Calculated properties

| Compound | Space group | Case | Theory | Remark | Result |
|---|---|---|---|---|---|
| RaMo$_{3}$Te$_{3}$ | #176 | (10-10) slab | r2SCAN+rVV10 | - | vacuum work function 2.67 eV |
| Ba2O(SeO4) | P21/c | - | DFT (PBEsol) | - | theoretical density 4.88 g/cm^3; formation energy with respect to competing phases 14 meV atom⁻¹ |
| ordered Hf$_{0.875}$Ti$_{0.125}$O$_{2}$ | #1 | - | hybrid DFT (HSE06) | - | calculated band gap 4.90 eV |
| SrBeSbH | P4/nmm | - | hybrid DFT (HSE06) | - | calculated minimum direct band gap 1.04 eV; calculated electronic band gap E$_{g}$ with SOC included 0.80 eV |
| SnTa2O6 | C2/c | - | HSE06 with spin-orbit coupling where it matters, at 300 K | - | m*$_{DOS}$,e (HSE06) 7.76 mₑ |
| Cu2BeSnSe4 | I-4 | - | r2SCAN+rVV10 | - | formation enthalpy -0.48 eV atom⁻¹ |
| K$_{4}$Hf$_{5}$O$_{12}$ | #164 | - | hybrid DFT (HSE06) | - | calculated minimum direct band gap 4.72 eV; calculated electronic band gap E$_{g}$ with SOC included 4.72 eV |
| BaCaFeF$_{7}$ | #14 | (101) slab | r2SCAN+U | - | surface energy 0.52 J m-2 |
| Ta$_{2}$Mo | #139 | (001) slab | r2SCAN+rVV10 | - | vacuum work function 4.06 eV |
| Ni3IrGe2 | Pmc21 | - | DFT (r2SCAN) | - | bulk modulus B 211 GPa |
| CaMg$_{8}$Zn$_{15}$S$_{24}$ | #1 | - | DFT (r2SCAN) | - | formation enthalpy -1.24 eV atom⁻¹ |
| Li$_{2}$Sm$_{2}$Zn$_{15}$ | #166 | - | DFT (r2SCAN) | 4f levels left out | calculated band gap 0.00 eV |
| Sr$_{2}$MgWO$_{6}$ | #225 | (210) slab | DFT (r2SCAN) | - | surface energy 1.32 J m-2 |
| VNi$_{5}$Pt$_{6}$ | #65 | - | DFT (r2SCAN) | - | magnetic moment 0.37 μB per atom |
| Mg16Ga8AsP7N32 | Cm | - | r2SCANh | - | calculated band gap 3.88 eV |
| SrMgF$_{4}$ | #4 | (100) slab | DFT (r2SCAN) | - | CO adsorption energy with the functional used in this calculation -0.218 eV; internal bond length r of CO(ads) 1.123 Å |
| SrIr$_{4}$Ge$_{6}$ | #121 | - | DFT (r2SCAN) | - | formation enthalpy -0.47 eV atom⁻¹ |
| RaNbO$_{2}$N | #123 | - | hybrid DFT (HSE06) | - | calculated band gap 1.02 eV |
| Mg$_{2}$InAsN$_{4}$ | #31 | neutral vacant N site | DFT (r2SCAN) | - | vacancy-induced change in total magnetic moment 1 μB |
| CaInIO6 | P-31c | start: r²SCAN | GW (G0W0 from r2SCAN) | - | calculated band gap 4.98 eV |
| Hg$_{8}$Pb | #139 | - | r2SCAN+rVV10 | with most of the surface rearranged | crystal elongation from the Wulff construction 1; flatness of the Wulff polyhedron 1.03; Wulff-shape surface energy Σγ_hkl A$_{hkl}$/ΣA_hkl 0.445 J m-2; nanoparticle formation energy (size 5 nm) 0.095 eV atom⁻¹; equilibrium morphology sphericity 0.93 |
| TaZn$_{3}$ | #221 | - | DFT (r2SCAN) | - | V/N 14.7 Å3/atom |
| Y$_{3}$N$_{2}$ | #12 | - | r2SCAN+rVV10 | - | bulk modulus B 113 GPa |
| Ni$_{3}$Al$_{15}$Ge$_{4}$ | #229 | (321) slab, NSP calculation | DFT (r2SCAN) | - | surface energy 1.28 J m-2 |